Computed values

HSE06 run on Ir2ZnAl in Fm-3m, (110) surface, 12.7 Å film finished: work function = 4.90 eV
LDA run on RbICl(100) surface in #2, film 18.3 angstroms in thickness finished: ionization potential = 5.49 eV
r2SCAN run on TcCs2Br4I2 in #139, v_I (q = 0), 36-atom host supercell finished: mean outward shift of the defect site's first shell of neighbours = 0.523 Å, largest shift of a host atom = 0.523 Å
r²SCAN+SOC run on Co8RhTa3 in #10 finished: density of states within about 0.4 eV of the Fermi level = 0.801 states/eV per atom